DFT results

DFT (PBEsol) run on α-cristobalite SiO2(101) with 4.9 single silanols per nm², band of the Si-O stretch of OH bonded to Si (2 modes per cell) at the reacting site before the step Hf-O-H* + InMe3 → Hf-O-InMe2* + CH4 (earlier: HfCl4 binds at O-H and loses Cl as HCl, then H2O replaces the grafted group's Cl with OH, releasing HCl (three times)), 1.6 nm² cell (remark: not checked against measurements; rough, from few k-points) finished: IR intensity per cell summed over both in-plane directions = 180 km/mol